Computed values

We ran r2SCAN+rVV10 on the reaction Se-Se + H2O → Se-OH + H-Se of one molecule with one Se-Se bond in As2Se3 in non-crystalline form (at one 2.36 Å bond picked as typical, with the attacked Se bonded to 1 Se and 1 As, and the leaving Se to 1 Se and 1 As at an angle of 108° to the bond, at the transition state) (remark: a learned potential made the glass; the highest of 2 saddles) and found that its attacked-Se Bader charge is 0.21 e, its QTAIM charge of the leaving Se atom is 0.05 e, its q_Bader(O of the molecule) is -1.10 e and its net atomic charge of the transferred H from Bader analysis is 0.15 e. We ran r2SCAN+rVV10 on the reaction Se-Se + HCl → Se-Cl + H-Se of one molecule with one Se-Se bond in amorphous GeSe2 (at one 2.35 Å bond picked as typical, with the attacked Se bonded to 1 Se and 1 Ge, and the leaving Se to 1 Se and 1 Ge at an angle of 96° to the bond, with the molecule beside it, before it reacts) (remark: a learned potential made the glass) and found that its attacked-Se Bader charge is -0.23 e, its QTAIM charge of the leaving Se atom is -0.19 e, its q_Bader(Cl of the molecule) is -0.39 e and its net atomic charge of the transferred H from Bader analysis is 0.30 e.